Relaxed structures from a DFT study of these cases:
- C on O's site with added H near the interface of amorphous Al2O3 on β-Ga2O3(-201)
- C on O's site near the interface of amorphous Al2O3 on β-Ga2O3(-201)

They can include metastable forms and reference structures, such as a clean host or a free molecule. Learned potentials proposed many of the starting structures, and made any amorphous part.

A periodic cell (Al48CGa60O161, charge +3, net moment 1 μB), relaxed in r2SCAN:
270
Lattice="10.5862 0 0 0.3246 10.5813 0 0 0 25.3893" pbc="T T T"
Al 0.526 9.905 0.006
Ga 6.019 8.641 0.138
Ga 3.739 6.62 0.23
Ga 9.945 2.224 0.306
Ga 7.88 0.113 0.392
Ga 1.763 4.206 0.381
O 3.439 4.823 0.803
O 5.498 6.909 0.794
O 1.05 2.641 1.02
O 7.673 9.039 1.009
O 9.646 0.447 1.134
O 0.476 5.472 1.051
O 8.44 6.072 1.129
O 4.826 9.932 1.084
O 6.716 1.403 1.243
O 3.936 1.885 1.219
O 6.232 3.997 1.167
O 8.782 3.342 1.302
O 2.649 7.671 1.252
O 10.522 8.476 1.293
O 1.899 10.409 1.282
Ga 6.485 5.839 2.022
Ga 4.379 3.729 2.065
Ga 3.243 9.258 2.142
Ga 2.116 1.578 2.197
Ga 1.068 7.163 2.203
Ga 8.731 8.004 2.186
Ga 5.1 0.759 2.41
Ga 7.295 2.857 2.48
Ga 9.38 4.924 2.457
Ga 10.866 10.094 2.602
O 2.791 3.185 3.141
O 4.962 5.276 3.133
O 7.158 7.33 3.138
O 9.908 6.695 3.228
O 3.349 0.367 3.277
O 5.532 2.488 3.318
O 7.688 4.591 3.345
O 2.082 6.023 3.389
O 4.314 8.179 3.386
O 1.517 8.819 3.376
O 0.654 1.058 3.451
O 10.52 3.893 3.511
O 9.285 9.441 3.458
O 6.481 10.239 3.518
O 8.343 1.747 3.607
Ga 3.794 6.488 3.896
Ga 1.658 4.346 3.991
Ga 6.014 8.506 3.986
Ga 10.037 2.235 4.133
Ga 7.813 0.087 4.175
Ga 3.178 0.535 5.122
Ga 9.727 6.895 5.087
Ga 5.358 2.648 5.151
Ga 7.537 4.757 5.187
Ga 1.359 8.969 5.204
O 9.232 5.225 5.71
O 0.809 7.306 5.722
O 3.031 9.464 5.749
O 4.862 0.989 5.768
O 7.023 3.091 5.806
O 3.629 6.636 5.806
O 2.004 1.726 5.882
O 4.217 3.832 5.944
O 1.447 4.513 5.862
O 6.389 5.999 5.853
O 8.582 8.074 5.916
O 5.845 8.729 5.875
O 7.62 0.31 6.043
O 9.829 2.395 5.976
O 10.758 10.174 5.954
Ga 4.812 5.458 6.822
Ga 0.486 1.136 6.936
Ga 2.581 3.282 6.857
Ga 10.241 4.162 6.945
Ga 1.861 6.251 6.892
Ga 7.04 7.477 6.909
Ga 4.06 8.375 6.903
Ga 6.21 10.429 6.93
Ga 8.102 2.045 7.011
Ga 9.222 9.578 6.966
O 0.851 2.912 7.927
O 3.069 5.042 7.911
O 5.257 7.162 7.905
O 2.51 7.77 7.941
O 9.286 0.771 7.988
O 8.696 3.578 8.025
O 0.338 5.653 7.995
O 7.445 9.226 7.969
O 4.695 9.906 7.987
O 3.54 2.219 8.144
O 5.858 4.492 8.15
O 1.504 0.081 8.224
O 8.053 6.432 8.227
O 10.237 8.525 8.225
O 6.451 1.558 8.273
Ga 5.13 2.914 8.539
Ga 1.365 8.954 8.747
Ga 3.205 0.514 8.753
Ga 7.554 4.771 8.829
Ga 9.764 6.836 8.787
Ga 2.863 5.239 9.745
Ga 5.116 7.228 9.747
Ga 9.339 0.817 9.825
Ga 0.72 3.099 9.76
Ga 7.414 9.17 9.812
Ga 6.482 1.501 10.261
O 2.403 3.551 10.326
O 0.371 1.401 10.401
O 4.565 5.599 10.37
O 6.796 7.576 10.427
O 9.024 9.79 10.417
O 5.177 2.815 10.525
O 3.939 8.409 10.529
O 8.163 2.029 10.649
O 10.143 4.274 10.571
O 1.74 6.372 10.647
O 1.218 9.132 10.614
O 6.236 10.405 10.601
O 3.263 0.702 10.669
O 7.348 4.723 10.744
O 9.578 6.991 10.668
Ga 4.61 9.852 11.502
Ga 3.398 2.528 11.55
Ga 8.707 3.661 11.63
Ga 2.382 7.897 11.614
Ga 1.299 0.299 11.66
Ga 5.566 4.608 11.653
Ga 10.756 5.794 11.653
Ga 10.028 8.751 11.695
Ga 7.813 6.665 11.807
O 1.979 1.841 12.627
O 4.021 4.014 12.612
O 2.839 9.639 12.603
O 10.634 10.343 12.619
O 6.217 6.07 12.718
O 8.425 8.248 12.666
O 1.157 4.659 12.793
O 8.99 5.402 12.79
O 0.619 7.556 12.756
O 5.682 9.045 12.817
O 9.553 2.549 12.866
O 3.421 6.918 12.912
O 6.657 3.116 13.004
Ga 8.87 0.814 13.228
O 5.038 1.571 13.344
Ga 2.807 5.239 13.32
Ga 7.409 9.691 13.33
Ga 0.703 2.957 13.368
Ga 5.136 7.383 13.444
C 6.032 2.301 13.688
Al 2.689 9.791 14.36
Al 0.448 7.724 14.543
Al 8.945 5.577 14.62
O 4.297 10.148 14.91
O 6.29 2.103 15.026
O 1.252 0.334 15.111
O 9.051 1.037 15.136
O 10.602 6.089 15.088
O 2.044 8.317 15.113
Al 4.618 1.159 15.247
O 0.667 2.987 15.191
O 2.606 5.153 15.151
O 7.075 9.793 15.242
O 7.926 6.906 15.274
O 5.226 7.539 15.286
O 9.918 8.865 15.345
O 8.473 4.058 15.379
O 3.423 2.421 15.532
O 5.499 4.743 15.678
Al 3.823 4.15 15.928
Al 10.581 10.437 16.023
Al 7.486 0.756 16.077
Al 1.72 1.782 16.105
Al 6.379 6.439 16.094
Al 5.422 9.18 16.109
Al 9.615 2.81 16.156
Al 1.173 5.347 16.32
Al 8.493 8.35 16.436
Al 6.911 3.799 16.479
O 5.218 0.455 16.87
Al 2.252 8.406 16.915
O 10.607 1.453 17.038
O 7.906 2.321 17.041
O 10.591 4.25 17.216
O 8.623 10.194 17.238
O 7.207 5.427 17.302
O 1.477 6.848 17.298
O 6.679 8.133 17.308
O 3.863 9.079 17.281
O 0.931 9.523 17.437
O 3.058 4.317 17.486
O 2.376 1.085 17.65
O 9.362 7.27 17.714
Al 3.807 0.147 17.985
O 5.771 3.477 18.078
Al 0.706 0.484 18.44
Al 8.444 5.91 18.405
Al 4.223 4.067 18.72
Al 0.399 7.427 18.702
Al 8.053 0.34 18.889
Al 10.42 4.059 18.939
O 8.637 4.197 19.11
Al 6.728 8.181 19.139
Al 7.123 3.277 19.268
O 9.637 0.781 19.471
O 6.88 1.544 19.51
O 10.733 5.746 19.547
O 2.195 7.79 19.642
O 4.399 0.297 19.67
O 4.432 5.512 19.68
O 7.604 6.709 19.747
O 5.024 8.237 19.718
O 7.799 9.457 19.746
O 0.715 2.828 19.795
O 1.38 0.046 19.983
O 3.746 2.864 19.976
O 10.401 8.53 19.974
Al 3.71 7.061 20.121
Al 5.238 1.783 20.289
Al 2.166 3.022 20.778
O 6.186 3.686 20.793
Al 4.466 9.565 20.818
Al 0.163 1.202 20.936
Al 1.372 9.019 20.863
Al 9.161 9.34 21.039
Al 5.229 5.246 21.31
Al 0.462 5.768 21.299
Al 8.113 6.388 21.437
O 1.847 4.63 21.59
O 9.383 5.149 21.837
O 4.202 6.755 21.824
O 3.007 9.316 21.818
O 1.719 1.794 21.93
O 10.655 10.196 21.872
O 5.482 1.43 22.003
O 0.994 7.272 22.013
O 8.75 7.899 22.038
O 9.593 2.141 22.145
O 6.536 6.167 22.114
O 5.665 9.239 22.059
O 8.234 10.504 22.236
O 4.441 4.233 22.583
Al 6.587 10.57 22.746
Al 5.758 3.033 22.817
Al 9.026 3.653 22.889
Al 5.575 7.578 22.857
Al 2.829 4.723 23.107
Al 9.33 0.6 23.195
O 7.321 3.658 23.473
Al 3.181 9.365 23.607
Al 1.848 1.688 23.674
Al 1.08 7.302 23.75
Al 8.708 8.166 23.802
O 6.985 7.893 24.025
O 3.156 0.495 24.095
O 2.207 3.382 24.095
O 2.333 6.077 24.17
O 4.36 8.126 24.195
O 0.322 0.983 24.299
O 9.973 6.945 24.268
O 1.592 8.9 24.263
O 5.401 2.387 24.437
O 9.889 4.047 24.396
O 9.485 9.668 24.366
O 6.298 10.453 24.49
O 8.338 1.604 24.61
Al 4.589 0.938 25.152
Al 6.954 2.861 25.2
Al 9.66 5.555 25.302

A periodic cell (Al48CGa60O161, charge +6), relaxed in HSE06:
270
Lattice="10.5862 0 0 0.3246 10.5813 0 0 0 25.3893" pbc="T T T"
Al 0.511 9.935 0.011
Ga 3.728 6.647 0.235
Ga 6.014 8.675 0.173
Ga 9.941 2.255 0.32
Ga 7.877 0.145 0.403
Ga 1.748 4.234 0.376
O 3.424 4.85 0.801
O 5.485 6.942 0.809
O 1.049 2.668 1.028
O 7.67 9.075 1.03
O 9.642 0.475 1.141
O 0.461 5.496 1.066
O 8.43 6.096 1.15
O 4.818 9.959 1.101
O 3.937 1.909 1.229
O 6.235 4.017 1.174
O 6.718 1.436 1.253
O 8.81 3.371 1.347
O 2.648 7.692 1.27
O 10.512 8.504 1.308
O 1.893 10.434 1.291
Ga 6.489 5.868 2.01
Ga 4.377 3.759 2.052
Ga 3.237 9.286 2.136
Ga 2.117 1.606 2.196
Ga 1.062 7.187 2.194
Ga 8.733 8.033 2.193
Ga 5.101 0.793 2.402
Ga 7.301 2.89 2.473
Ga 9.384 4.948 2.461
Ga 10.87 10.119 2.598
O 2.8 3.211 3.145
O 4.962 5.302 3.127
O 7.159 7.357 3.144
O 9.909 6.722 3.237
O 3.356 0.396 3.284
O 5.541 2.513 3.327
O 7.692 4.614 3.358
O 2.075 6.058 3.406
O 4.306 8.215 3.403
O 1.516 8.847 3.377
O 0.656 1.082 3.457
O 10.52 3.933 3.54
O 9.291 9.473 3.472
O 6.474 10.278 3.536
O 8.332 1.789 3.636
Ga 3.794 6.517 3.863
Ga 1.663 4.372 3.968
Ga 6.015 8.54 3.954
Ga 10.039 2.263 4.106
Ga 7.815 0.119 4.157
Ga 3.214 0.537 5.115
Ga 5.399 2.646 5.144
Ga 9.755 6.909 5.081
Ga 7.566 4.768 5.182
Ga 1.382 8.984 5.189
O 9.249 5.25 5.729
O 0.824 7.336 5.741
O 4.886 1.005 5.797
O 7.041 3.114 5.844
O 3.654 6.642 5.801
O 3.044 9.481 5.764
O 2.059 1.722 5.909
O 1.488 4.516 5.854
O 6.425 5.99 5.896
O 8.622 8.08 5.941
O 5.871 8.734 5.863
O 7.642 0.326 6.046
O 9.87 2.404 5.968
O 4.287 3.802 6.024
O 10.8 10.178 5.984
Ga 4.834 5.476 6.818
Ga 0.532 1.144 6.915
Ga 2.616 3.284 6.852
Ga 10.289 4.173 6.909
Ga 1.898 6.261 6.853
Ga 7.066 7.495 6.889
Ga 4.081 8.381 6.877
Ga 6.235 10.407 6.896
Ga 8.162 2.055 6.973
Ga 9.249 9.594 6.951
O 0.889 2.923 7.911
O 3.082 5.059 7.892
O 5.275 7.194 7.898
O 9.316 0.791 7.977
O 8.735 3.589 8.011
O 0.379 5.665 7.976
O 2.547 7.778 7.961
O 7.47 9.247 7.966
O 4.725 9.91 7.981
O 3.559 2.238 8.205
O 5.852 4.527 8.199
O 8.079 6.461 8.226
O 1.537 0.11 8.257
O 6.487 1.585 8.313
O 10.258 8.565 8.251
Ga 5.177 2.91 8.46
Ga 7.577 4.789 8.734
Ga 9.803 6.853 8.723
Ga 1.396 8.977 8.716
Ga 3.253 0.513 8.758
Ga 0.795 3.107 9.724
Ga 2.841 5.295 9.692
Ga 5.109 7.325 9.718
Ga 9.376 0.843 9.793
Ga 7.432 9.194 9.8
Ga 6.515 1.501 10.264
O 2.441 3.611 10.338
O 4.521 5.7 10.332
O 0.381 1.446 10.416
O 6.806 7.598 10.396
O 9.018 9.849 10.429
O 5.249 2.854 10.548
O 10.236 4.324 10.506
O 8.203 2.073 10.61
O 1.759 6.441 10.622
O 9.606 7.012 10.614
O 4.018 8.476 10.639
O 1.255 9.177 10.611
O 6.23 10.407 10.552
O 3.28 0.714 10.681
O 7.373 4.748 10.688
Ga 3.435 2.526 11.503
Ga 8.8 3.708 11.471
Ga 5.507 4.673 11.496
Ga 1.377 0.324 11.611
Ga 0.217 5.852 11.612
Ga 2.423 7.94 11.608
Ga 10.07 8.772 11.612
Ga 4.737 9.908 11.645
Ga 7.834 6.606 11.656
O 1.989 1.884 12.595
O 4.099 3.976 12.606
O 8.497 8.192 12.584
O 2.877 9.666 12.633
O 10.601 10.39 12.559
O 9 5.407 12.7
O 6.212 6.01 12.659
O 0.617 7.612 12.738
O 9.575 2.689 12.841
O 1.173 4.705 12.77
O 7.194 0.888 12.852
O 4.995 1.114 12.937
O 3.351 6.863 12.922
O 5.751 8.842 12.937
Ga 9.084 0.98 13.236
Ga 0.75 3.018 13.338
Ga 2.832 5.164 13.324
Ga 5.036 7.23 13.448
C 6.125 1.162 13.466
Ga 7.377 8.614 13.897
Al 2.692 9.788 14.38
Al 8.914 5.589 14.513
Al 0.407 7.751 14.529
O 6.169 1.492 14.754
O 7.771 6.969 15.004
O 4.298 10.116 14.971
O 1.244 0.355 15.079
O 9.014 0.902 15.053
O 10.543 6.117 15.051
O 1.994 8.338 15.125
O 0.635 2.992 15.155
O 2.59 5.118 15.159
O 8.467 4.111 15.329
O 5.178 7.507 15.312
O 9.853 8.86 15.371
O 7.156 9.611 15.406
Al 4.516 1.103 15.477
O 3.413 2.433 15.539
O 5.528 4.724 15.728
Al 7.494 0.733 16.039
Al 3.831 4.16 15.969
Al 10.604 10.438 15.993
Al 1.67 1.8 16.102
Al 6.368 6.46 16.107
Al 9.611 2.912 16.159
Al 5.329 9.12 16.242
Al 1.12 5.388 16.287
Al 6.954 3.91 16.6
Al 8.478 8.53 16.651
O 7.821 2.334 16.837
Al 2.177 8.409 16.934
O 5.144 0.388 16.992
O 10.546 1.479 16.986
O 10.576 4.264 17.2
O 7.352 5.544 17.228
O 1.409 6.856 17.295
O 3.784 9.05 17.333
O 8.584 10.276 17.311
O 6.635 8.111 17.369
O 0.882 9.565 17.417
O 3.122 4.325 17.525
O 2.323 1.085 17.627
O 9.334 7.355 17.753
Al 3.689 0.107 18.092
O 5.87 3.64 18.16
Al 0.624 0.523 18.448
Al 8.489 5.961 18.475
Al 4.266 4.12 18.776
Al 0.391 7.449 18.756
Al 10.404 4.065 18.938
Al 8.005 0.379 18.975
O 8.616 4.187 19.067
Al 6.681 8.174 19.224
Al 7.1 3.354 19.438
O 9.607 0.852 19.468
O 6.831 1.609 19.52
O 10.623 5.771 19.543
O 2.136 7.791 19.639
O 4.333 0.296 19.731
O 4.407 5.554 19.741
O 0.726 2.849 19.764
O 7.577 6.705 19.792
O 4.973 8.261 19.752
O 7.762 9.472 19.775
O 1.345 0.058 19.959
O 3.761 2.882 19.98
O 10.363 8.567 19.989
Al 3.654 7.087 20.174
Al 5.187 1.761 20.326
Al 2.16 3.049 20.776
O 6.18 3.759 20.902
Al 1.329 9.051 20.885
Al 4.434 9.567 20.884
Al 0.147 1.228 20.957
Al 9.134 9.345 21.09
Al 0.406 5.777 21.316
Al 5.184 5.306 21.382
Al 8.074 6.402 21.504
O 1.81 4.657 21.571
O 9.339 5.152 21.849
O 2.958 9.325 21.834
O 1.701 1.818 21.917
O 4.164 6.805 21.866
O 10.634 10.222 21.871
O 5.476 1.456 22.023
O 0.95 7.282 22.014
O 8.724 7.913 22.073
O 5.644 9.27 22.098
O 9.573 2.165 22.15
O 6.494 6.219 22.167
O 8.218 10.528 22.245
O 4.391 4.262 22.608
Al 6.251 0.018 22.781
Al 5.731 3.075 22.829
Al 8.998 3.659 22.928
Al 5.549 7.622 22.91
Al 2.776 4.748 23.112
Al 9.313 0.629 23.214
O 7.295 3.682 23.5
Al 3.147 9.382 23.632
Al 1.826 1.71 23.67
Al 1.047 7.32 23.755
Al 8.685 8.194 23.841
O 3.132 0.515 24.095
O 2.16 3.405 24.088
O 6.964 7.939 24.056
O 2.293 6.095 24.177
O 4.328 8.15 24.223
O 0.305 1.006 24.3
O 9.945 6.966 24.284
O 1.56 8.916 24.272
O 5.369 2.412 24.441
O 9.867 4.07 24.418
O 9.466 9.7 24.377
O 6.286 10.488 24.516
O 8.331 1.64 24.623
Al 4.564 0.963 25.151
Al 6.92 2.871 25.199
Al 9.643 5.577 25.319

A periodic cell (Al48CGa60O161, charge +5, net moment 1 μB), relaxed in HSE06:
270
Lattice="10.5862 0 0 0.3246 10.5813 0 0 0 25.3893" pbc="T T T"
Al 0.523 9.916 0.003
Ga 6.017 8.649 0.133
Ga 3.731 6.624 0.227
Ga 9.94 2.233 0.314
Ga 7.884 0.117 0.396
Ga 1.755 4.209 0.38
O 3.428 4.827 0.811
O 5.49 6.918 0.792
O 1.048 2.646 1.029
O 7.667 9.049 1.017
O 9.645 0.449 1.139
O 0.467 5.474 1.061
O 8.436 6.073 1.145
O 4.822 9.935 1.094
O 6.715 1.405 1.25
O 3.938 1.886 1.228
O 6.239 3.991 1.167
O 2.651 7.667 1.27
O 10.514 8.479 1.311
O 1.893 10.411 1.296
O 8.816 3.343 1.356
Ga 6.484 5.845 2.004
Ga 4.375 3.732 2.057
Ga 3.242 9.263 2.13
Ga 2.112 1.582 2.199
Ga 1.063 7.165 2.2
Ga 8.729 8.008 2.184
Ga 5.1 0.767 2.4
Ga 7.298 2.864 2.469
Ga 9.38 4.922 2.461
Ga 10.864 10.093 2.598
O 4.96 5.282 3.124
O 7.153 7.334 3.137
O 2.792 3.187 3.152
O 9.9 6.696 3.241
O 3.349 0.374 3.283
O 5.535 2.491 3.326
O 7.686 4.589 3.358
O 2.072 6.032 3.408
O 4.302 8.189 3.402
O 1.506 8.823 3.386
O 0.645 1.06 3.46
O 10.514 3.908 3.548
O 9.28 9.45 3.47
O 6.467 10.252 3.54
O 8.326 1.762 3.637
Ga 3.79 6.492 3.873
Ga 1.657 4.349 3.982
Ga 6.009 8.513 3.957
Ga 10.029 2.24 4.119
Ga 7.807 0.095 4.164
Ga 3.185 0.523 5.114
Ga 5.373 2.631 5.147
Ga 9.735 6.884 5.088
Ga 7.548 4.741 5.185
Ga 1.362 8.961 5.202
O 9.229 5.225 5.736
O 0.806 7.307 5.743
O 4.862 0.985 5.789
O 7.021 3.087 5.84
O 3.641 6.622 5.806
O 3.029 9.462 5.765
O 2.026 1.707 5.911
O 1.464 4.502 5.868
O 6.406 5.971 5.885
O 8.597 8.055 5.948
O 5.853 8.707 5.867
O 9.838 2.383 5.981
O 4.248 3.799 5.994
O 10.772 10.157 5.992
O 7.618 0.301 6.053
Ga 4.818 5.45 6.82
Ga 0.496 1.131 6.929
Ga 2.59 3.273 6.856
Ga 10.254 4.153 6.936
Ga 1.87 6.239 6.88
Ga 7.047 7.46 6.904
Ga 4.061 8.355 6.889
Ga 6.21 10.38 6.884
Ga 8.12 2.038 7.003
Ga 9.223 9.57 6.966
O 0.853 2.907 7.93
O 3.071 5.043 7.916
O 5.261 7.163 7.906
O 2.514 7.764 7.937
O 9.277 0.77 7.998
O 8.705 3.566 8.037
O 0.342 5.645 7.996
O 7.438 9.228 7.976
O 4.709 9.899 7.982
O 1.508 0.083 8.243
O 3.542 2.222 8.168
O 5.852 4.5 8.18
O 8.052 6.431 8.25
O 6.467 1.584 8.334
O 10.231 8.53 8.251
Ga 5.139 2.911 8.511
Ga 3.217 0.509 8.721
Ga 1.369 8.949 8.72
Ga 7.558 4.763 8.803
Ga 9.77 6.83 8.766
Ga 2.865 5.239 9.739
Ga 5.121 7.22 9.738
Ga 9.335 0.816 9.823
Ga 0.723 3.099 9.752
Ga 7.405 9.18 9.809
Ga 6.479 1.514 10.279
O 2.398 3.558 10.325
O 0.36 1.406 10.4
O 4.56 5.603 10.373
O 6.793 7.588 10.428
O 9.009 9.8 10.427
O 5.172 2.814 10.517
O 3.947 8.398 10.526
O 10.151 4.27 10.575
O 1.741 6.373 10.64
O 1.228 9.127 10.596
O 3.27 0.691 10.651
O 8.165 1.986 10.724
O 7.355 4.712 10.728
O 9.579 6.988 10.659
O 6.258 10.414 10.654
Ga 3.407 2.534 11.528
Ga 4.607 9.84 11.488
Ga 1.34 0.3 11.609
Ga 8.713 3.67 11.622
Ga 5.565 4.596 11.634
Ga 0.179 5.795 11.646
Ga 2.386 7.89 11.603
Ga 10.053 8.732 11.638
Ga 7.812 6.639 11.772
O 1.986 1.847 12.593
O 4.027 4.01 12.595
O 8.435 8.257 12.635
O 2.841 9.641 12.586
O 10.645 10.33 12.565
O 6.216 6.06 12.692
O 0.611 7.566 12.745
O 1.175 4.676 12.785
O 8.988 5.417 12.78
O 5.64 8.979 12.804
O 9.606 2.601 12.864
O 3.403 6.902 12.909
O 6.663 3.065 12.959
Ga 9.069 0.88 13.239
O 5.039 1.543 13.301
Ga 2.82 5.223 13.331
Ga 0.76 2.987 13.376
Ga 7.325 9.458 13.42
Ga 5.102 7.322 13.454
C 6.024 2.273 13.659
Al 2.677 9.795 14.349
Al 0.458 7.719 14.544
Al 8.961 5.598 14.624
O 4.281 10.147 14.895
O 6.271 2.094 14.976
O 1.226 0.341 15.071
O 9.012 0.958 15.07
O 10.626 6.085 15.086
O 2.042 8.325 15.109
Al 4.616 1.151 15.237
O 0.673 2.993 15.188
O 2.628 5.137 15.152
O 7.022 9.883 15.177
O 7.947 6.943 15.266
O 5.253 7.552 15.275
O 9.917 8.849 15.348
O 8.497 4.091 15.388
O 3.429 2.419 15.522
O 5.521 4.762 15.694
Al 3.85 4.144 15.945
Al 10.575 10.426 16.028
Al 7.48 0.78 16.063
Al 1.714 1.773 16.091
Al 6.407 6.474 16.115
Al 5.381 9.191 16.124
Al 9.646 2.894 16.209
Al 1.206 5.352 16.338
Al 6.93 3.842 16.514
Al 8.555 8.319 16.506
O 5.201 0.446 16.857
Al 2.236 8.42 16.92
O 10.58 1.454 16.999
O 7.917 2.331 16.98
O 10.615 4.249 17.233
O 8.608 10.197 17.212
O 7.243 5.465 17.304
O 1.482 6.857 17.303
O 6.695 8.149 17.295
O 3.85 9.088 17.273
O 0.925 9.548 17.418
O 3.08 4.329 17.489
O 2.354 1.085 17.631
O 9.39 7.258 17.745
Al 3.786 0.156 17.988
O 5.801 3.518 18.088
Al 0.685 0.501 18.438
Al 8.46 5.915 18.445
Al 4.237 4.082 18.735
Al 0.433 7.407 18.748
Al 8.05 0.343 18.888
Al 10.423 4.058 18.962
O 8.637 4.189 19.101
Al 6.724 8.185 19.15
Al 7.114 3.297 19.315
O 9.636 0.797 19.447
O 6.873 1.557 19.489
O 10.721 5.739 19.567
O 2.186 7.789 19.64
O 4.389 0.298 19.662
O 4.426 5.522 19.697
O 5.018 8.245 19.709
O 7.806 9.46 19.736
O 0.72 2.822 19.791
O 7.6 6.716 19.762
O 1.37 0.054 19.971
O 3.749 2.863 19.967
O 10.405 8.535 19.978
Al 3.705 7.07 20.135
Al 5.231 1.776 20.29
Al 2.168 3.02 20.782
O 6.175 3.693 20.812
Al 4.463 9.569 20.819
Al 0.159 1.208 20.938
Al 1.368 9.036 20.862
Al 9.161 9.335 21.048
Al 5.214 5.259 21.33
Al 0.447 5.758 21.326
Al 8.102 6.389 21.46
O 1.835 4.624 21.593
O 9.366 5.142 21.847
O 4.201 6.77 21.829
O 3 9.318 21.809
O 1.712 1.795 21.928
O 10.648 10.204 21.864
O 5.484 1.428 21.997
O 0.987 7.262 22.021
O 8.752 7.897 22.042
O 6.525 6.173 22.128
O 5.659 9.245 22.056
O 9.584 2.142 22.15
O 8.231 10.496 22.244
O 4.423 4.235 22.585
Al 5.739 3.032 22.811
Al 6.583 10.569 22.753
Al 9.008 3.645 22.907
Al 5.571 7.59 22.86
Al 2.812 4.721 23.111
Al 9.326 0.603 23.196
O 7.301 3.645 23.476
Al 3.174 9.365 23.602
Al 1.835 1.69 23.672
Al 1.074 7.304 23.755
Al 8.705 8.178 23.803
O 6.983 7.91 24.023
O 3.139 0.494 24.095
O 2.185 3.385 24.097
O 2.328 6.077 24.177
O 4.354 8.132 24.196
O 0.312 0.988 24.305
O 9.965 6.952 24.278
O 1.588 8.901 24.268
O 5.374 2.384 24.431
O 9.86 4.05 24.416
O 9.482 9.677 24.373
O 6.284 10.457 24.494
O 8.332 1.615 24.626
Al 4.57 0.936 25.146
Al 6.924 2.845 25.185
Al 9.651 5.563 25.31
